crystal & symmetry & system & functional & result & experiment \\
\hline
NbMnPtAl & #216 & - & r2SCAN+rVV10 & magnetic moment 0.66 μ_B/atom & - \\
AlBiO$_{3}$ & #12 & +2% biaxial strain in the (001) plane & TASK & strong-absorption edge at α = 10 × 10⁴ cm⁻¹ 4.521 eV; reflectance R at λ = 589 nm 12.85 %; index of refraction n for 589 nm light 2.117; k at 589 nm 0.000; index of refraction n for 193 nm light 2.551; k at 193 nm 1.181 & - \\
anatase (titanium(IV) oxide) & - & -1% uniaxial strain along [100] & MS0 & strong-absorption edge at α = 10 × 10⁴ cm⁻¹ 3.501 eV; reflectance R at λ = 589 nm 19.42 %; index of refraction n for 589 nm light 2.576; k at 589 nm 0.000; index of refraction n for 193 nm light 1.935; k at 193 nm 1.078 & unstrained TiO2 (anatase, I41/amd): refractive index 2.554 (at 589 nm) \\
Pb$_{2}$Y$_{2}$ZnW$_{2}$O$_{12}$ & #148 & - & HSE & calculated band-gap energy 3.72 eV & - \\
Cd6SnS3Se4 & Cm & on the lattice of Pb6SnS3Se4 & r²SCAN & calculated band-gap energy 1.01 eV & - \\
TaNb4Mo5 & P4/mmm & - & GGA-PBEsol & V/N 16.3 Å³/atom & - \\
YMnFeGe$_{2}$ & #119 & - & GGA-PBEsol & V/N 15.8 Å³/atom & - \\
Al$_{2}$SnS & #122 & - & HSE & calculated band-gap energy 1.46 eV & - \\
Co$_{2}$PtNi$_{2}$Al$_{5}$ & #123 & - & MACE-MPA-0 (machine-learned potential) & energy measured from that of the P4mm ordering with an unlike-pair fraction of 9% -2.423 meV atom⁻¹ & - \\
HfCo$_{4}$Zn$_{2}$Ge & #123 & on the lattice of HfRu4Zn2Ge & GGA-PBEsol & calculated band-gap energy 0.00 eV & - \\
Ca$_{5}$Au$_{4}$Cd & #123 & - & r²SCAN & V/N 24.3 Å³/atom & - \\
C$_{4}$H$_{10}$Se & #1 & +1.5% biaxial strain in the (010) plane & TASK & hole eff. mass (directional harmonic avg.) 4.693 m0 & - \\
CdHfN2 & P3m1 & - & GGA-PBEsol & conduction-band effective mass 0.21 m0 & - \\
SnSi$_{2}$ & #139 & - & PET-MAD-S 1.6 (machine-learned potential) & ΔH$_{f}$ 0.60 eV atom⁻¹ & - \\
C24H16F4I2N2 & P-1 & +2.4% uniaxial strain along [010] & HSE06+D3(BJ) & calculated band-gap energy 4.15 eV & - \\
pyrite-type plumbic oxide & #205 & - & r²SCAN & G$_{Hill}$ 65.49 GPa; Young's modulus (Voigt–Reuss–Hill average) 173.0 GPa; elastic stiffness coefficient c$_{11}$ 232.3 GPa; elastic stiffness coefficient c$_{12}$ 125.0 GPa; elastic stiffness coefficient c$_{44}$ 74.79 GPa; Poisson's ratio (Voigt–Reuss–Hill average) 0.321 & - \\
monoclinic zirconium(IV) oxide & - & +1.5% shear strain between [010] and [100] & rigid-ion Morse (force field) & strain energy 1.423 meV atom⁻¹; shearing stress (τ) 2.573 GPa & - \\
Hf4Si2GeZn & P-6m2 & - & r2SCAN+SOC & V/N 19.7 Å³/atom & - \\
SrCaIr$_{2}$O$_{6}$ & #12 & - & optB86b-vdW & electronic density of states near the Fermi level (within about 0.4 eV) 0.505 states/eV per atom; spin polarisation of the electronic states near the Fermi level -4.32 %; largest local magnetic moment (spin contribution) 0.410 Bohr magnetons & - \\
Ge7Si & P-4m2 & - & r²SCAN & calculated lowest direct band-gap energy E$_{dir}$ 0.745 eV & - \\
Ca2CrO4 & I4/mmm & +3% shear strain between [110] and [001] & r²SCAN & avg. NN distance r$_{NN}$ 2.002 Å; distance from chromium to the closest atom in its first coordination shell 1.846 Å; longest Cr–X distance (X = first-shell neighbor) 1.969 Å & - \\
Rb$_{2}$Pt$_{3}$S$_{4}$ & #69 & -3% biaxial strain in the (001) plane & DFT-LDA & strain energy 13.21 meV atom⁻¹; average in-plane stress (tensile positive) -3.022 GPa & - \\
cotunnite (plumbous chloride) & #62 & +1.5% shear strain between [010] and [100] & r²SCAN & conduction-band effective mass 0.85 m0 & - \\
Bi$_{2}$Sb$_{2}$Se$_{3}$Te$_{3}$ & #166 & R-3m order with 20% unlike pairs & HSE03 & calculated band-gap energy 0.30 eV & - \\